compound  space group  case  method  γ$_{surf}$ [J m-2]
Mg16Te8SeS7  I-4  (114) surface  DFT (r2SCAN)  0.48